Simulation summary

TaNbB3 [Amm2], +1.5% [010] uniaxial strain, lateral dimensions fixed
functional: MACE-MPA-0 (machine-learned potential)
ΔE vs. the undeformed cell: 2.941 meV per atom
applied uniaxial stress (σ > 0 for tension): 6.086 GPa

RhCo7 [P-6m2]
functional: SevenNet-l3i5 (machine-learned potential)
volume: 11 Å³/atom

CsRb2RhO4 [I-4m2]
functional: r²SCAN
formation energy per atom: -1.2 eV/atom

LaCsSeTe [R3m]
functional: BLYP
B0: 24 GPa

Pd6SbTe2 [I4mm], -0.5% (001) biaxial strain
functional: PBEsol
electronic DOS in a window of about ±0.2 eV centered on the Fermi energy: 0.605 states/eV per atom
ΔE vs. the undeformed cell: 0.434 meV per atom
average in-plane stress (σxx + σyy)/2 (tensile > 0): -0.446 GPa

Ag3TlHfS4 [P-43m]
functional: HSE06+BSE
BSE refractive index at 589 nm: 2.578

MoO3-II [P21/m]
functional: LDA
remark: doubtful
effective mass of electrons: 1.05 m_0

ordered BaHf0.5Zr0.5F6 [C222]
functional: r²SCAN
remark: doubtful
effective mass of electrons: 8.38 m_0

Ta2Co [I4/mcm], +1.6% [001] uniaxial strain, lateral dimensions fixed
functional: r²SCAN
ΔE vs. the undeformed cell: 4.885 meV per atom
applied uniaxial stress (σ > 0 for tension): 6.152 GPa

ordered VS0.8Se1.2 [P3m1]
functional: PBEsol+DMFT
maximum PM-phase persistent d-shell moment: 0.498 μB
instantaneous d-shell moment (maximum over sites): 1.890 μB
quasiparticle mass enhancement: 1.469

ordered In0.8Al0.2As0.6Sb0.4 [Imm2]
functional: MACE-MPA-0 (machine-learned potential)
formation energy per atom: -0.2 eV/atom

Mo2AlN [P63/mmc], +2% biaxial strain in the (11-20) plane, other dimensions held
functional: r²SCAN
electronic DOS in a window of about ±0.2 eV centered on the Fermi energy: 0.626 states/eV per atom
ΔE vs. the undeformed cell: 15.85 meV per atom
average in-plane stress (σxx + σyy)/2 (tensile > 0): 9.863 GPa

ErSH [P-6m2]
functional: LDA
calculated E_gap: 0.0 eV

Sr2LaWO6 [C2/m], -0.5% (001) biaxial strain
functional: AM05
calculated E_gap: 0.0 eV

Hf3Rh2AuAl3 [P-62m]
functional: PBEsol
electronic DOS in a window of about ±0.2 eV centered on the Fermi energy: 0.310 states/eV per atom

Cr2FeGa [F-43m]
functional: PBEsol
remark: doubtful
density ρ: 8.271 g/cm^3
mean nearest-neighbour (NN) spacing: 2.464 Å
a-axis length: 5.691 Å
⟨dNN⟩ (Cr site, 8-fold coordination): 2.464 Å